Calculated properties

RPBE predicts that the (121) surface of Pr3Pd4Ge4 (space group Immm) has an adsorption energy of H by RPBE of -0.14 eV, an adsorption energy of OH by RPBE of -0.82 eV and an adsorption energy of H less that of OH by RPBE of 0.68 eV.
RPBE predicts that the (010) surface of Ag2GeTe2Se (space group Imm2) (remark: relaxed again to a volume 10% larger than its try's) has an adsorption energy of H by RPBE of 0.35 eV, an adsorption energy of OOH by RPBE of 4.387 eV and an adsorption energy of H less that of OOH by RPBE of -4.03 eV.
RPBE gives the cubic In7Pu (111) surface (space group Fm-3m, cubic) an adsorption energy of H by RPBE of 0.17 eV.
RPBE gives the (010) surface of Sr3Ni2Ga3 (space group Cmcm) an adsorption energy of H by RPBE of -0.35 eV, an adsorption energy of OH by RPBE of -1.61 eV and an adsorption energy of H less that of OH by RPBE of 1.25 eV.
RPBE predicts that the tetragonal Al4ZnNi (110) surface (space group I4/mcm, tetragonal) (slab: large) has an adsorption energy of H by RPBE of -0.32 eV, an adsorption energy of N by RPBE of -0.79 eV and an adsorption energy of H less that of N by RPBE of 0.47 eV.
RPBE predicts that the monoclinic PtNiGe2 (11-1) surface (space group P21/m, monoclinic) has an adsorption energy of H by RPBE of -0.05 eV, an adsorption energy of CO by RPBE of -1.36 eV and an adsorption energy of H less that of CO by RPBE of 1.32 eV.
RPBE predicts that the scheelite-type RuKO4 (001) surface (remark: relaxed again to a c axis 11% longer than its try's) has an adsorption energy of H by RPBE of -0.50 eV, an adsorption energy of CH3 by RPBE of 0.74 eV and an adsorption energy of H less that of CH3 by RPBE of -1.24 eV.
RPBE gives the tetragonal Cd2GeSiAs4 (100) surface (space group I-4, tetragonal) (remark: relaxed again to a volume 8% larger than its try's) an adsorption energy of H by RPBE of 0.06 eV.
RPBE gives the rhombohedral Ga2Ta5C3 (01-12) surface (space group R-3m, rhombohedral) an adsorption energy of H by RPBE of -0.118 eV.
RPBE predicts that the stannite-type HgCu2GeS4 (001) surface (remark: relaxed again to a volume 9% larger than its try's) has an adsorption energy of H by RPBE of 0.90 eV, an adsorption energy of OH by RPBE of 1.42 eV and an adsorption energy of H less that of OH by RPBE of -0.52 eV.
RPBE predicts that the inverse Heusler CoFe2Si (110) surface has an adsorption energy of H by RPBE of -0.67 eV, an adsorption energy of S by RPBE of -2.22 eV and an adsorption energy of H less that of S by RPBE of 1.55 eV.
RPBE gives hexagonal Ga4Ni2Lu3 (space group P-6, hexagonal) an adsorption energy of H by RPBE of -0.75 eV.